Calculated properties

Calculations on InPO3 (P-42_1c, tetragonal) with r2SCAN+rVV10 yield an electron occupation of the 2p subshell per oxygen atom of 4.9 and an O 2p-band center vs. VBM (occupied states) of -4.98 eV. With r2SCAN, we obtain for La2Pd8As (Amm2, orthorhombic) a reflectance (λ = 450 nm) of 54 %, a reflectance (λ = 550 nm) of 58 %, a reflectance (λ = 633 nm) of 59 % and a reflectance (λ = 650 nm) of 59 %.